First-principles data

At the PBE+D3(BJ) level, a P-on-S substitution (P(S)) (next to 3 Ta) in WTaS2Se2 in P3m1, trigonal (1 in 8) shows a density of states within about 0.4 eV of the Fermi level of 0.362 states/eV per atom.
At the PBE level, a neutral vanadium monovacancy (v(V)) in VNb2CN2 in I4/mmm, tetragonal (30-atom cell) shows a density of states within about 0.4 eV of the Fermi level of 0.397 states/eV per atom.
According to PBE+rVV10L, a neutral Ti monovacancy (V(Ti)) in WTiBSe in P-6m2, hexagonal (32-atom cell) has a density of states within about 0.4 eV of the Fermi level of 0.367 states/eV per atom.
At the AM05 level, HfTiSi2 in Pmc21 shows a density of states within about 0.4 eV of the Fermi level of 0.368 states/eV per atom.
According to PBE, Pb2Ag5O6 in P-31m, trigonal has a density of states within about 0.4 eV of the Fermi level of 0.115 states/eV per atom.
At the PBEsol level, an In-on-Si substitution (In(Si)) (10-fold site) in TaTiGe2Si2 in C2, monoclinic (12.5% In) shows a density of states within about 0.4 eV of the Fermi level of 0.302 states/eV per atom.
According to PBEsol, a neutral H interstitial in ThCr2Si2 in I4/mmm (25-atom cell) has a density of states within about 0.4 eV of the Fermi level of 0.833 states/eV per atom, a net spin moment of the cell of 0.001 μB and a largest spin moment on one atom of 1.917 μB.
According to LDA, B1 HfN has a density of states within about 0.4 eV of the Fermi level of 0.295 states/eV per atom.